Computed values

formula	case	functional	remark	result
clean Co(0001)	reaction HfCp2Cl2 → C10H9Cl2Hf* + H* (by C-H scission; HfCp2Cl2 = dichlorobis(cyclopentadienyl)hafnium), 0.84 nm² cell	rev-vdW-DF2//r2SCAN+rVV10	r2SCAN+rVV10 missed its lab check on barriers	transition-state level, with the zero of energy at the separated reactants -0.82 eV
amorphous HfO2 with 6.7 OH per 100 Å² of surface	reaction [C7H8N]* + HfCl4 → Cl* + [C7H8N]HfCl3 at a full inhibitor layer of p-toluidine (bound by toluidine + OH* → C7H8N* + H2O; 4.2 per nm²), 1.19 nm² cell	HSE06-D3(BJ)//r2SCAN+rVV10	not checked against measurements; an unconfirmed saddle; one patch of a glass that a learned potential made	transition-state level, with the zero of energy at the separated reactants 0.67 eV; activation barrier relative to the adsorbed state 1.17 eV
a-Si3N4 surface bearing 4.3 NH2 groups and 4.3 NH groups per nm²	reaction N-H* + MoCl5 → N-MoCl4* + HCl at a full inhibitor layer of phenol (bound by phenol → C6H5O* + H*; 1.7 per nm²), 1.16 nm² cell	optB88-vdW//r2SCAN+rVV10	not checked against measurements; its edge-sharing tetrahedra may be unusually reactive; one patch of a glass that a learned potential made; the slab has a lower form	transition-state level, with the zero of energy at the separated reactants -0.68 eV; activation barrier relative to the adsorbed state 1.01 eV; inhibitor-induced shift in transition-state energy (inhibited minus uninhibited surface, each at its best site) 0.34 eV; reaction energy to the adsorbed products, relative to the separated reactants -1.15 eV; ΔE_r for non-interacting reactants going to non-interacting products -0.64 eV
wz-CoO(0001) with 5.7 bridging OH nm⁻², as a model of the native oxide on cobalt	reaction O-H* + Ru(EtCp)2 → O-Ru(EtCp)* + EtCpH (Ru(EtCp)2 = bis(ethylcyclopentadienyl)ruthenium) at a full inhibitor layer of 3-hexyne (bound by hexyne + H* → C6H11*; 2.8 per nm²), 1.40 nm² cell	HSE06-D3(BJ)//r2SCAN+rVV10	not checked against measurements; from a constrained structure, not a true saddle	transition-state level, with the zero of energy at the separated reactants 7.31 eV; activation barrier relative to the adsorbed state 7.96 eV; inhibitor-induced shift in transition-state energy (inhibited minus uninhibited surface, each at its best site) 6.14 eV
clean Ru(0001)	reaction Rh(acac)3 → C15H20O6Rh* + H* (by C-H scission; Rh(acac)3 = tris(acetylacetonato)rhodium) at a full inhibitor layer of aniline (bound by aniline → C6H6N* + ½ H2; 1.9 per nm²), 1.57 nm² cell	rev-vdW-DF2//r2SCAN+rVV10	not checked against measurements	transition-state level, with the zero of energy at the separated reactants -0.04 eV; activation barrier relative to the adsorbed state 0.78 eV; inhibitor-induced shift in transition-state energy (inhibited minus uninhibited surface, each at its best site) 2.60 eV; reaction energy to the adsorbed products, relative to the separated reactants -0.77 eV
bare TiN(100)	reaction [C2H6N]* + Mo(cht)(CO)3 → [C2H6N]Mo(cht)(CO)2* + CO (Mo(cht)(CO)3 = tricarbonyl(cycloheptatriene)molybdenum) at a full inhibitor layer of bis(dimethylamino)dimethylsilane (bound by SiMe2(NMe2)2 → SiC4H12N* + C2H6N*; 1.1 per nm²), less one molecule per cell,, 1.78 nm² cell	rev-vdW-DF2//r2SCAN+rVV10	not checked against measurements; a spectator ligand has slipped on or left its metal; an unconfirmed saddle; other bonds change too	transition-state level, with the zero of energy at the separated reactants 1.03 eV; activation barrier relative to the adsorbed state 2.63 eV
clean β-Mo2N-type tetragonal W2N(001)	reaction Ru(EtCp)2 → C14H17Ru* + H* (by C-H scission, on the surface's metal atoms; Ru(EtCp)2 = bis(ethylcyclopentadienyl)ruthenium) at a full inhibitor layer of (dimethylamino)trimethylsilane (bound by SiMe3(NMe2) → SiC5H14N* + ½ H2; 2.0 per nm²), 1.46 nm² cell	rev-vdW-DF2//r2SCAN+rVV10	not checked against measurements; its electronic state is in doubt; the slab has a lower form; the top may be a constrained point on the way into the layer	transition-state level, with the zero of energy at the separated reactants 0.83 eV; activation barrier relative to the adsorbed state 1.74 eV; inhibitor-induced shift in transition-state energy (inhibited minus uninhibited surface, each at its best site) 4.24 eV
2×1 reconstruction of Si(100) with one NH2 and one H coadsorbed on each dimer and NH2 at the same end of every dimer in a row	reaction Si-H* + MoOCl4 → Si-(MoOCl4·H)*, 1.18 nm² cell	rev-vdW-DF2//r2SCAN+rVV10	r2SCAN+rVV10 missed its lab check on barriers	transition-state level, with the zero of energy at the separated reactants -0.32 eV
clean Cu(111)	reaction [C4H11O3Si]H* + Ru(EtCp)2 → [C4H11O3Si]Ru(EtCp)* + EtCpH (Ru(EtCp)2 = bis(ethylcyclopentadienyl)ruthenium) at a full inhibitor layer of butyltrihydroxysilane (bound by Si(nBu)(OH)3 → SiC4H11O3* + ½ H2; 5.4 per nm²), 1.48 nm² cell	rev-vdW-DF2//r2SCAN+rVV10	not checked against measurements; from a constrained structure, not a true saddle; the reference layer relaxed to a lower form	transition-state level, with the zero of energy at the separated reactants 6.60 eV; activation barrier relative to the adsorbed state 7.04 eV
clean distorted cubic-phase TaN(100)	reaction HfCp(NMe2)3 → Hf(C5H5)(NMe2)2* + NMe2* (HfCp(NMe2)3 = (cyclopentadienyl)tris(dimethylamido)hafnium), 1.54 nm² cell	rev-vdW-DF2//r2SCAN+rVV10	r2SCAN+rVV10 missed its lab check on barriers; a structure isn't fully relaxed; its electronic state is in doubt; the ideal slab's distortion is peculiar to this cell	transition-state level, with the zero of energy at the separated reactants -2.28 eV
Mo(110)-(2×1)-O (0.5 ML, threefold hollow sites)	reaction Ru(tmm)(CO)3 → Ru(tmm)(CO)2* + CO* (Ru(tmm)(CO)3 = tricarbonyl(trimethylenemethane)ruthenium), 1.12 nm² cell	RPBE//r2SCAN+rVV10	r2SCAN+rVV10 missed its lab check on barriers	transition-state level, with the zero of energy at the separated reactants 1.65 eV
amorphous SiO2 with 4.1 OH per 100 Å² of surface	reaction O-H* + Ta(NtBu)(NMe2)3 → O-Ta(NtBu)(NMe2)2* + HNMe2 (Ta(NtBu)(NMe2)3 = (tert-butylimido)tris(dimethylamido)tantalum) at a full inhibitor layer of (dimethylamino)trimethylsilane (bound by SiMe3(NMe2) + H* → SiC3H9* + C2H7N; 2.8 per nm²), 1.45 nm² cell	rev-vdW-DF2//r2SCAN+rVV10	not checked against measurements; from a constrained structure, not a true saddle; one patch of a glass that a learned potential made; the slab has a lower form	transition-state level, with the zero of energy at the separated reactants 1.59 eV; activation barrier relative to the adsorbed state 2.18 eV; inhibitor-induced shift in transition-state energy (inhibited minus uninhibited surface, each at its best site) 2.79 eV
hydroxylated (0001) surface of wurtzite ZnO with 5.6 bridging OH groups per nm²	reaction O-H* + Hf(NMe2)4 → O-Hf(NMe2)3* + HNMe2 (Hf(NMe2)4 = tetrakis(dimethylamido)hafnium) at a full inhibitor layer of aniline (bound by aniline + OH* → C6H6N* + H2O; 4.9 per nm²), 1.44 nm² cell	rev-vdW-DF2//r2SCAN+rVV10	not checked against measurements; from a constrained structure, not a true saddle; the polar slab has an unscreened field	transition-state level, with the zero of energy at the separated reactants 6.27 eV; activation barrier relative to the adsorbed state 6.86 eV; inhibitor-induced shift in transition-state energy (inhibited minus uninhibited surface, each at its best site) 8.77 eV
Cu2O(100) with 5.6 bridging OH/nm² (model of native copper oxide)	reaction O-[C4H12NSi]* + HfCl4 → O-HfCl3* + [C4H12NSi]Cl at a full inhibitor layer of bis(dimethylamino)dimethylsilane (bound by SiMe2(NMe2)2 + H* → SiC4H12N* + C2H7N; 1.4 per nm²), less one molecule per cell,, 1.43 nm² cell	rev-vdW-DF2//r2SCAN+rVV10	not checked against measurements	transition-state level, with the zero of energy at the separated reactants 0.48 eV; activation barrier relative to the adsorbed state 1.92 eV; reaction energy to the adsorbed products, relative to the separated reactants -0.63 eV; ΔE_r for non-interacting reactants going to non-interacting products -0.22 eV
amorphous Al2O3 with 7.2 F per nm²	reaction HfCl4 → HfCl3* + Cl* at a full inhibitor layer of (dimethylamino)trimethylsilane (bound by SiMe3(NMe2) → SiMe3(NMe2)*; 0.9 per nm²), 1.11 nm² cell	HSE06-D3(BJ)//r2SCAN+rVV10	not checked against measurements; from a constrained structure, not a true saddle; one patch of a glass that a learned potential made; the slab has a lower form	transition-state level, with the zero of energy at the separated reactants -0.86 eV; activation barrier relative to the adsorbed state 0.64 eV; inhibitor-induced shift in transition-state energy (inhibited minus uninhibited surface, each at its best site) 0.58 eV
hydroxylated rutile SnO2(110), with 4.7 terminal OH and 4.7 bridging OH per nm²	reaction O-[C3H9Si]* + Hf(NMe2)4 → O-Hf(NMe2)3* + [C3H9Si]NMe2 (Hf(NMe2)4 = tetrakis(dimethylamido)hafnium) at a full inhibitor layer of (dimethylamino)trimethylsilane (bound by SiMe3(NMe2) + H* → SiC3H9* + C2H7N; 2.3 per nm²), less one molecule per cell,, 1.29 nm² cell	optB88-vdW//r2SCAN+rVV10	not checked against measurements; from a constrained structure, not a true saddle; other bonds change too; sensitive to the slab's thickness	transition-state level, with the zero of energy at the separated reactants 1.63 eV; activation barrier relative to the adsorbed state 3.06 eV
Si0.5Ge0.5(100) whose mixed Si-Ge dimers bear OH on Si and H on Ge, on alternating sides of the row	reaction O-[C3H9Si]* + MoCl5 → O-MoCl4* + [C3H9Si]Cl at a full inhibitor layer of (dimethylamino)trimethylsilane (bound by SiMe3(NMe2) + H* → SiC3H9* + C2H7N; 3.3 per nm²), less one molecule per cell,, 1.22 nm² cell	HSE06-D3(BJ)//r2SCAN+rVV10	not checked against measurements; an electron may have moved between the precursor and the surface; its electronic state is in doubt; one random arrangement of the alloy	transition-state level, with the zero of energy at the separated reactants 1.18 eV; activation barrier relative to the adsorbed state 2.31 eV
bare NiAl(110)	reaction HfCl4 → HfCl3* + Cl* at a full inhibitor layer of butanethiol (bound by BuSH → C4H9S* + ½ H2; 6.5 per nm²), 0.92 nm² cell	rev-vdW-DF2//r2SCAN+rVV10	not checked against measurements; an inhibitor lifts off the surface, over an unknown barrier; from a constrained structure, not a true saddle; includes a rearrangement of the surface; its electronic state is in doubt; the inhibitors move aside, over an unknown barrier	transition-state level, with the zero of energy at the separated reactants 2.82 eV; activation barrier relative to the adsorbed state 3.12 eV; inhibitor-induced shift in transition-state energy (inhibited minus uninhibited surface, each at its best site) 3.77 eV
W(110)-(2×1)-O (0.5 ML, threefold hollow sites)	reaction Ru(tmm)(CO)3 → C7H5O3Ru* + H* (by C-H scission, on the surface's metal atoms; Ru(tmm)(CO)3 = tricarbonyl(trimethylenemethane)ruthenium), 1.13 nm² cell	r2SCAN+rVV10	this method missed its lab check on barriers; a structure isn't fully relaxed; the saddle may be that of another motion	transition-state level, with the zero of energy at the separated reactants 0.01 eV
bare Rh(111)	reaction MoO2Cl2 → MoOCl2* + O* at a full inhibitor layer of butanethiol (bound by BuSH → C4H9S* + ½ H2; 7.0 per nm²), 0.99 nm² cell	rev-vdW-DF2//r2SCAN+rVV10	not checked against measurements; an inhibitor lifts off the surface, over an unknown barrier; from a constrained structure, not a true saddle; includes a rearrangement of the surface; its electronic state is in doubt; r2SCAN+rVV10's magnetism here may be an artefact; the inhibitors move aside, over an unknown barrier	transition-state level, with the zero of energy at the separated reactants 4.99 eV; activation barrier relative to the adsorbed state 5.41 eV; inhibitor-induced shift in transition-state energy (inhibited minus uninhibited surface, each at its best site) 6.07 eV
disordered RuO2 adlayer on Ru(0001) with surface OH coverage of 3.8 per nm² (model of native RuOx on Ru)	reaction [C5H5N]* + Ru(tmm)(CO)3 → [C5H5N]Ru(tmm)(CO)2* + CO (Ru(tmm)(CO)3 = tricarbonyl(trimethylenemethane)ruthenium) at a full inhibitor layer of pyridine (bound by pyridine → pyridine*; 1.9 per nm²), less one molecule per cell,, 1.57 nm² cell	r2SCAN+rVV10	not checked against measurements; from a constrained structure, not a true saddle; one patch of a glass that a learned potential made; other bonds change too	transition-state level, with the zero of energy at the separated reactants 1.72 eV
clean C54-TiSi2(001) surface	reaction Hf(NMe2)4 → Hf(NMe2)3* + NMe2* (Hf(NMe2)4 = tetrakis(dimethylamido)hafnium) at a full inhibitor layer of ethanol (bound by EtOH → C2H5O* + H*; 5.1 per nm²), 1.57 nm² cell	rev-vdW-DF2//r2SCAN+rVV10	not checked against measurements; from a constrained structure, not a true saddle; the inhibitors move aside, over an unknown barrier; the slab has a lower form	transition-state level, with the zero of energy at the separated reactants 2.20 eV; activation barrier relative to the adsorbed state 2.70 eV; inhibitor-induced shift in transition-state energy (inhibited minus uninhibited surface, each at its best site) 4.81 eV